Computed values

Zr4Co7Ge6 [Im-3m] / PBE / mean atomic volume 14 Å³/atom